Formula  Symmetry  Case  Functional  Remark  Result
cubic Y2O3  Ia-3  Au on Y's site, on the 24d site with 6 O neighbours at a mean 2.28 Å, in the growth that favours it most, with chemical potentials relative to the elements of 0 eV for Au and -8.04 eV for Y  r2SCAN with HSE06 band edges  not checked against measurements  formation energy with Fermi level at valence band top (charge +2) -0.08 eV; formation energy with Fermi level at valence band top (charge 0) 2.33 eV; formation energy with Fermi level at valence band top (charge -1) 5.29 eV; formation energy with Fermi level at valence band top (charge -2) 7.91 eV; formation energy with Fermi level in mid gap 2.25 eV
cubic diamond (C)  -  Hf$_\text{C}$, in the growth that favours it most, with chemical potentials relative to the elements of -2.28 eV for Hf and 0.12 eV for C  r2SCAN with HSE06 band edges  not converged with the cell's size; the defect may not keep this charge in a larger cell; not checked against measurements  formation energy with Fermi level at valence band top (charge -2) 26.70 eV
sinoite (N$_2$OSi$_2$)  -  Y$_\text{Si}$, in the growth that favours it most, with chemical potentials relative to the elements of -4.18 eV for Y and -1.6 eV for Si  r2SCAN with HSE06 band edges  not converged with the cell's size; not checked against measurements  formation energy with Fermi level at valence band top (charge +2) 5.32 eV; formation energy with Fermi level at valence band top (charge +1) 5.86 eV; formation energy with Fermi level at valence band top (charge -1) 7.13 eV; formation energy with Fermi level in mid gap 3.83 eV
YAl3N4  Cm  Si on Y's site, an ordered alloy, in the growth that favours it most, with chemical potentials relative to the elements of -0.15 eV for Si and -1.69 eV for Y  r2SCAN with HSE06 band edges  the host itself is unstable; the chemical potentials are unsure; not checked against measurements  formation energy with Fermi level at valence band top (charge +1) -4.93 eV; formation energy with Fermi level in mid gap -3.08 eV
HfZrO4  P21  W on Zr's site, an ordered alloy, with the pure elements as reservoirs  HSE06  a hybrid suits this metal reservoir poorly; not checked against measurements  formation energy with Fermi level at valence band top (charge -3) 21.08 eV; formation energy with Fermi level at valence band top (charge -4) 26.57 eV
TeZn  -  B$_\text{Te}$, in the growth that favours it most, with chemical potentials relative to the elements of 0 eV for B and -1.07 eV for Te  r2SCAN+rVV10 with HSE06 band edges  not checked against measurements  formation energy with Fermi level at valence band top (charge -1) 4.82 eV; formation energy with Fermi level at valence band top (charge -2) 5.84 eV; formation energy with Fermi level in mid gap 3.51 eV
3C-SiC  F-43m  W on Si's site, in the growth that favours it most, with chemical potentials relative to the elements of -0.34 eV for W and -0.59 eV for Si  r2SCAN with HSE06 band edges  the defect may not keep this charge in a larger cell; not checked against measurements  formation energy with Fermi level at valence band top (charge -1) 7.18 eV
2H-Se$_2$W  -  I$_\text{Se}$, in the growth that favours it most, with chemical potentials relative to the elements of -1.06 eV for I and -0.92 eV for Se  r2SCAN+rVV10 with HSE06 band edges  not checked against measurements  formation energy with Fermi level at valence band top (charge +1) 1.43 eV; formation energy with Fermi level at valence band top (charge 0) 2.62 eV; formation energy with Fermi level in mid gap 2.18 eV
GaInO$_4$Zn  R3m  H$_\text{O}$, on the 3a site with 1 Ga + 3 Zn neighbours at a mean 1.98 Å, in the growth that favours it most, with chemical potentials relative to the elements of -0.71 eV for H and -3.07 eV for O  r2SCAN with HSE06 band edges + a hydrogenic model with r2SCAN's band mass  not checked against measurements  formation energy with Fermi level at valence band top (charge 0) 1.44 eV
alpha-As$_2$Se$_3$  -  Cl$_\text{i}$, in the growth that favours it most, with chemical potentials relative to the elements of -1.2 eV for Cl  r2SCAN+rVV10 with HSE06 band edges  a lower state may be missing; not converged with the cell's size; not checked against measurements  formation energy with Fermi level at valence band top (charge +1) 0.94 eV; formation energy with Fermi level at valence band top (charge 0) 1.81 eV; formation energy with Fermi level at valence band top (charge -1) 2.48 eV; formation energy with Fermi level in mid gap 1.48 eV
zinc-blende GeSi  -  Cd$_\text{Ge}$, in the growth that favours it most, with chemical potentials relative to the elements of 0 eV for Cd and 0 eV for Ge  r2SCAN with HSE06 band edges  not checked against measurements  formation energy with Fermi level at valence band top (charge 0) 2.41 eV; formation energy with Fermi level at valence band top (charge -1) 2.82 eV; formation energy with Fermi level at valence band top (charge -2) 3.62 eV; formation energy with Fermi level in mid gap 2.27 eV
Ge  -  Br$_\text{Ge}$, with the pure elements as reservoirs  HSE06  an unsure finite-size correction; not converged with the cell's size; not checked against measurements  formation energy with Fermi level at valence band top (charge -1) 3.61 eV
h-BN  P63/mmc  Br on N's site, in the growth that favours it most, with chemical potentials relative to the elements of -1.08 eV for Br and -2.81 eV for N  r2SCAN+rVV10 with HSE06 band edges  not converged with the cell's size; not checked against measurements  formation energy with Fermi level at valence band top (charge +1) 4.76 eV; formation energy with Fermi level at valence band top (charge 0) 6.92 eV; formation energy with Fermi level at valence band top (charge -1) 11.92 eV; formation energy with Fermi level at valence band top (charge -2) 16.57 eV; formation energy with Fermi level in mid gap 6.92 eV
tetragonal perovskite BaO$_3$Ti  -  Rh$_\text{Ti}$, with the pure elements as reservoirs  HSE06  the perfect host is probably unstable at 0 K; a hybrid suits this metal reservoir poorly; not checked against measurements  formation energy with Fermi level at valence band top (charge -1) 9.00 eV; formation energy with Fermi level at valence band top (charge -2) 11.70 eV; formation energy with Fermi level at valence band top (charge -3) 15.01 eV
molybdenite (MoS$_2$)  P6$_3$/mmc  Pt$_\text{i}$, in the growth that favours it most, with chemical potentials relative to the elements of -0.09 eV for Pt  r2SCAN+rVV10 with HSE06 band edges  a lower state may be missing; the defect may not keep this charge in a larger cell; not checked against measurements  formation energy with Fermi level at valence band top (charge +2) 2.24 eV; formation energy with Fermi level at valence band top (charge +1) 1.99 eV
In4AsP3  P-43m  H on P's site, an ordered alloy, in the growth that favours it most, with chemical potentials relative to the elements of -0.71 eV for H and -0.7 eV for P  r2SCAN+rVV10 with HSE06 band edges  not checked against measurements  formation energy with Fermi level at valence band top (charge +2) 1.57 eV; formation energy with Fermi level at valence band top (charge +1) 2.24 eV; formation energy with Fermi level at valence band top (charge 0) 2.40 eV; formation energy with Fermi level at valence band top (charge -1) 3.90 eV; formation energy with Fermi level at valence band top (charge -2) 5.25 eV; formation energy with Fermi level in mid gap 2.40 eV
ferroelectric orthorhombic HfO$_2$  -  Se$_\text{O}$, on the 4a site with 3 Hf + 1 O neighbours at a mean 2.21 Å, in the growth that favours it most, with chemical potentials relative to the elements of 0 eV for Se and -3.35 eV for O  r2SCAN with HSE06 band edges  an unsure finite-size correction; not checked against measurements  formation energy with Fermi level at valence band top (charge +4) -3.06 eV
Si  -  Ag$_\text{Si}$, in the growth that favours it most, with chemical potentials relative to the elements of 0 eV for Ag and 0 eV for Si  r2SCAN with HSE06 band edges  not checked against measurements  formation energy with Fermi level at valence band top (charge +1) 2.33 eV; formation energy with Fermi level at valence band top (charge 0) 2.75 eV; formation energy with Fermi level at valence band top (charge -1) 3.60 eV; formation energy with Fermi level at valence band top (charge -2) 4.86 eV; formation energy with Fermi level at valence band top (charge -3) 6.85 eV; formation energy with Fermi level in mid gap 2.75 eV
alpha-Al$_2$O$_3$  -  K$_\text{i}$, in the growth that favours it most, with chemical potentials relative to the elements of -0.57 eV for K  r2SCAN with HSE06 band edges + a polaron self-interaction correction  a lower state may be missing; not checked against measurements  formation energy with Fermi level at valence band top (charge 0) 12.62 eV
AsGa  -  Ni$_\text{i}$, in the growth that favours it most, with chemical potentials relative to the elements of -0.27 eV for Ni  r2SCAN with HSE06 band edges  a lower state may be missing; the defect may not keep this charge in a larger cell; not checked against measurements  formation energy with Fermi level at valence band top (charge +3) 2.45 eV; formation energy with Fermi level at valence band top (charge +2) 2.10 eV
Al$_7$GaN$_8$  Cm  W$_\text{Al}$, an ordered alloy, on the 4b site with 4 N neighbours at a mean 1.89 Å, with the pure elements as reservoirs  HSE06  a hybrid suits this metal reservoir poorly; not checked against measurements  formation energy with Fermi level at valence band top (charge -1) 11.37 eV; formation energy with Fermi level at valence band top (charge -2) 16.31 eV
zinc-blende InSb  F-43m  As on Sb's site, in the growth that favours it most, with chemical potentials relative to the elements of -0.32 eV for As and 0 eV for Sb  r2SCAN+rVV10 with HSE06 band edges  an unsure finite-size correction; not checked against measurements  formation energy with Fermi level at valence band top (charge 0) 0.14 eV; formation energy with Fermi level in mid gap 0.14 eV
rhombohedral FOY  -  In$_\text{Y}$, in the growth that favours it most, with chemical potentials relative to the elements of -0.02 eV for In and -5.3 eV for Y  r2SCAN with HSE06 band edges  not checked against measurements  formation energy with Fermi level at valence band top (charge 0) 0.80 eV; formation energy with Fermi level at valence band top (charge -1) 5.87 eV; formation energy with Fermi level at valence band top (charge -2) 10.81 eV; formation energy with Fermi level in mid gap 0.80 eV
GeSi$_3$  P$\bar{4}$m2  Te$_\text{Ge}$, an ordered alloy, with the pure elements as reservoirs  HSE06  not converged with the cell's size; not checked against measurements  formation energy with Fermi level at valence band top (charge 0) 2.27 eV